| crystal | space group | case | expt. | theory | result |
|---|---|---|---|---|---|
| tetragonal Cr2WV | P4/mmm, No. 123 | - | - | r2SCAN+rVV10+SOC | density of states within about 0.4 eV of the Fermi energy 0.585 states/eV per atom |
| tetragonal Sr2Ba2P2O | I4/mmm, No. 139 | - | - | r2SCAN meta-GGA | second-order elastic constant C33 93.24 GPa; second-order elastic constant C44 23.33 GPa; ν_H 0.241; longitudinal sound speed in the polycrystalline material 4.590 km/s; v_t (polycrystal) 2.683 km/s; Debye temperature derived from elastic moduli 289.7 K |
| monoclinic HgMg2Se3 | Cc, No. 9 | - | - | DFT (PBEsol) | electron band mass 0.13 m_e |
| HfSiO4 | I41/amd | Al substituting for Si, 25% Al | - | r2SCAN meta-GGA | net spin magnetisation per cell 1 Bohr magnetons; highest spin moment of any atom 0.131 Bohr magnetons |
| orthorhombic FeNb8 | Fmmm, No. 69 | (010) face, 9.7 Å thick layer | - | HISS | calculated E_g 0.00 eV |
| orthorhombic Pd3CaBa2O6 | Fmmm, No. 69 | Sb_Pd center (site 2 of 2), 1/6 substitution | - | r2SCAN meta-GGA | calculated largest spacing between adjacent energy levels near the Fermi level 1.063 eV; calculated energy separation between the highest filled and lowest empty states 1.063 eV |
| SnSb2Te4 | R-3m | Y substituting for Sb, 1 in 8 | - | r2SCAN+rVV10 | ΔE_sub -3.70 eV |
| tetragonal PdCo4Hf5 | P4/mmm, No. 123 | V_Hf^× center (site 3 of 3), relative to the pure elements, supercell of 40 atoms | - | r2SCAN meta-GGA | defect formation enthalpy ΔH_f 2.50 eV |
| rhombohedral Sn2Cs2O3 | R-3m, No. 166 | V_Sn^× center, 28 atoms per supercell | - | DFT-LDA | calculated largest spacing between adjacent energy levels near the Fermi level 1.712 eV; calculated energy separation between the highest filled and lowest empty states 0.000 eV |
| WCo3 | Pmmn | - | - | DFT (PBEsol) | total magnetic moment per atom 0.28 μB/atom |
| Ta2Si3Ge | Amm2 | - | TaGe0.5Si1.5 (alloy): band gap = 0 eV (metallic, no gap) | HSE06 hybrid DFT | calculated E_g 0.00 eV |
| hexagonal Nb3S4 | P63/m, No. 176 | Re_Nb center, 1/12 substitution | - | HSE06 hybrid DFT | density of states within about 0.4 eV of the Fermi energy 0.132 states/eV per atom |
| orthorhombic SnZnKCs | Ama2, No. 40 | - | - | DFT-LDA | m_h* (harmonic average over directions) 1.287 m_e |
| monoclinic RhTeBr | C2/m, No. 12 | two-dimensional crystal, 1L | - | r2SCAN+D3(BJ)-ATM | cleavage energy E_cl 0.25 J/m^2 |
| rhombohedral AlGaBa2 | R3m, No. 160 | Cu_Ga center, 1/7 substitution | - | HSE06 hybrid DFT | density of states within about 0.4 eV of the Fermi energy 0.686 states/eV per atom |
| monoclinic CuLa3O6 | P2/m, No. 10 | (110) face, 12.6 Å thick layer | - | MACE-MPA-0+D3(BJ) (machine-learned potential) | surface energy σ 0.93 J/m^2 |